Computed values

| Crystal | Method | Remark | Hole barrier [eV] |
|---|---|---|---|
| amorphous ZrₓHf₁₋ₓO₂ (x = 0.9) on top of 4H-SiC | r2SCAN with hybrid band edges | a learned potential made the glass | 2.033 |
| crystalline Ta3ScC4 on amorphous Al2O3 with 2 O/nm² between them | r2SCAN with HSE06 band edges | a learned potential made the glass; doubtful | 2.85 |
| Nb₃B₄(101)/Ge₄As₂Te₇(0001) | r2SCAN+rVV10 with HSE06 band edges | this method failed a lab check: a barrier's change between two metals on one substrate | -0.14 |
| Ir₃Ti gate electrode on amorphous Al₂O₃ | r2SCAN with HSE06 band edges | a learned potential made the glass; doubtful | 3.713 |
| Mg₃Re gate electrode on amorphous SiO₂ | r2SCAN with HSE06 band edges | a learned potential made the glass; doubtful | 5.952 |
| crystalline Zr₃Ta gate electrode on amorphous HfO₂, with 2 interfacial O atoms per nm² | r2SCAN with HSE06 band edges | a learned potential made the glass; doubtful | 4.336 |
| crystalline TaZrN₂ gate electrode on amorphous HfO₂, with 2 interfacial O atoms per nm² | r2SCAN with HSE06 band edges | a learned potential made the glass; doubtful | 2.799 |
| AlB2-type YSi₂(101̄0)/Bi₂O₂Se(103) | r2SCAN+rVV10 with HSE06 band edges | this method failed a lab check: a barrier's change between two metals on one substrate | 0.95 |
| Cu₃Sn(001)/PbBrF(001) | r2SCAN+rVV10 with HSE06 band edges | this method failed a lab check: a barrier's change between two metals on one substrate | 2.56 |
| Be₃Sb gate electrode on amorphous Al₂O₃ | r2SCAN with HSE06 band edges | a learned potential made the glass; doubtful | 4.759 |
| amorphous Si₀.₆Sr₀.₄O₁.₆ on top of 4H-SiC | r2SCAN with hybrid band edges | a learned potential made the glass | 2.482 |
| amorphous Hf₀.₉Nd₀.₁O₁.₉₅ on top of GaN | r2SCAN with hybrid band edges | a learned potential made the glass; 4f levels left out | 1.132 |
| crystalline Mo₃NbC₄ gate electrode on amorphous ZrO₂, with 2 interfacial O atoms per nm² | r2SCAN with HSE06 band edges | a learned potential made the glass; doubtful | 3.836 |
| largely disordered Zr₃Rh gate electrode on amorphous Al₂O₃ | r2SCAN with HSE06 band edges | a learned potential made the glass; doubtful | 4.655 |
| Ir3Tl on amorphous SiO2 | r2SCAN with HSE06 band edges | a learned potential made the glass; doubtful | 4.946 |
| Mg₃Ni gate electrode on amorphous Al₂O₃ | r2SCAN with HSE06 band edges | a learned potential made the glass; doubtful | 5.036 |
| crystalline Pd₃Zr gate electrode on amorphous HfSiO₄, with 4.5 interfacial O atoms per nm² | r2SCAN with HSE06 band edges | a learned potential made the glass; doubtful | 3.994 |
| amorphous Be₀.₇Y₀.₃O₁.₁₅ on top of GaN | r2SCAN with hybrid band edges | a learned potential made the glass | 1.557 |
| amorphous Zr0.7Ta0.3O2.15 on GaN | r2SCAN with hybrid band edges | a learned potential made the glass | 1.031 |
| Pb₃W gate electrode on amorphous ZrO₂ | r2SCAN with HSE06 band edges | a learned potential made the glass; doubtful | 3.78 |
| Bi₃Fe gate electrode on amorphous HfO₂ | r2SCAN with HSE06 band edges | a learned potential made the glass; doubtful | 3.503 |
| amorphous Al₀.₇Nb₀.₃O₁.₈ on top of GaN | r2SCAN with hybrid band edges | a learned potential made the glass | 1.341 |
| amorphous Lu₀.₆Hf₀.₄O₁.₇ on top of GaN | r2SCAN with hybrid band edges | a learned potential made the glass | 1.199 |
| amorphous GeO₂ on top of GaN | r2SCAN with hybrid band edges | a learned potential made the glass | 2.41 |